DFT (r2SCAN) predicts that the (301) surface of Ta4Ir5 (I4/mmm) has a surface energy of 2.5 J/m². r²SCAN+rVV10 gives K₂WO₄ (C2/m) a largest acousto-optic figure of merit for longitudinal sound of 9.43 10⁻¹⁵ s³/kg, a largest Brillouin figure n⁷p²/ρv of 144 10⁻⁹ m² s/kg and a change of the mean refractive index with pressure of 14.21 10⁻³ per GPa. r²SCAN+rVV10 predicts that Cu₂InAlSe₄ (I4̄) has a lattice thermal conductivity in its best direction at 300 K by the Boltzmann equation in r2SCAN of 5.49 W/(m K). r²SCAN+rVV10 predicts that CdIn₄As₄Se (Cm) has a formation energy of -0.4 eV per atom. the bands' velocities (r²SCAN, with PBEsol's spin-orbit correction) predicts that TiP-type HfAs has a plasma energy in r2SCAN, with any correction for spin-orbit coupling of 2.65 eV. DFT (r2SCAN) gives the (0001) face of Y₃IrO₆ (R3̄) (remark: may be polar) a surface energy of 1.3 J/m². DFT-PBEsol gives Zr₄CuGe (I422) a resistivity at 300 K of a square wire 8 nm wide of 63.9 μΩ cm. DFT (r2SCAN) predicts that RaRhP (P2₁3) has a density of 8.31 g/cm³, an energy above competing phases of -101 meV/atom, a cohesive energy of 4.42 eV/atom and a states at Fermi level of 0.29 per eV per atom. DFT (r2SCAN) predicts that Zr₂CN (R3̄m) has a width of the hyperbolic range of photon energy of 0.00 eV, a chroma C* of 15, a lightness L* of 55, a redness a* of 15, a yellowness b* of -2 and a least plasma energy over polarisations of 6.14 eV. DFT (r2SCAN) predicts that MgHgO2 (R-3m) has a net magnetic moment of 0.0 μB per atom. hybrid DFT (HSE06) predicts that Bi3ScO6 (R-3) has a computed band gap of 3.4 eV. DFT (r2SCAN) predicts that CoGa₃ (P4₂/mnm) has a root-mean-square Fermi velocity of 4.38 10⁵ m/s, a plasma frequency along a of 2.50 eV, a plasma frequency along b of 2.50 eV and a plasma frequency along c of 2.60 eV. DFT (r2SCAN) gives Cs2Te3 (Cmc21) a net magnetic moment of 0.0 μB per atom. DFT (r2SCAN) predicts that Y4AuGa12 (Im-3m) has a ratio of the second-greatest to the greatest of the three principal plasma energies of 1, a share of sunlight that a flat surface absorbs of 31 %, a transmittance of daylight through a film 200 nm thick of 0.00 %, a plasmonic quality −ε1/ε2 at 555 nm of 0.40, a reflectance at 555 nm of 67 % and a contrast of the reflectance between polarisations at 555 nm of 0 points. TASK predicts that KCdAs (P4/nmm) has a computed excess of the least direct gap over the band gap in TASK of 0.02 eV. DFT (r2SCAN) predicts that Sc₄PtCd (F4̄3m) has a density of 6.15 g/cm³, an energy above competing phases of 7 meV/atom, a cohesive energy of 4.45 eV/atom and a states at Fermi level of 0.71 per eV per atom. DFT (r2SCAN) gives BaDy2PdO5 (P4/mbm) a lattice thermal conductivity in its best direction at 300 K by the Boltzmann equation in r2SCAN of 3.86 W/(m K). hybrid DFT (HSE06) gives Li₂Fe₃F₈ (P1̄) a computed band gap of 3.8 eV. DFT (r2SCAN) predicts that La₂Ni₂In (P4/mbm) has a width of the hyperbolic range of photon energy of 0.00 eV, a chroma C* of 1, a lightness L* of 80, a redness a* of 0.00, a yellowness b* of 1 and a least plasma energy over polarisations of 3.34 eV. DD-r²SCANH with spin-orbit coupling gives BaMg₂F₆ (P4/mmm) a computed band gap of 13.2 eV. r²SCAN+rVV10 gives Ac₅Sb₄Te (Immm) a net magnetic moment of 0.0 μB per atom. DFT (r2SCAN) gives Cu₂ZnGeTeS₃ (Cm) a lattice thermal conductivity in its best direction at 300 K by the Boltzmann equation in r2SCAN of 7.34 W/(m K). rev-vdW-DF2 predicts that CuS2Br6 (P-1) has a volume of 27 Å³ per atom. hybrid DFT (HSE06) gives Cd₄ZnS₅ (Cmc2₁) a computed least direct gap of 2.37 eV.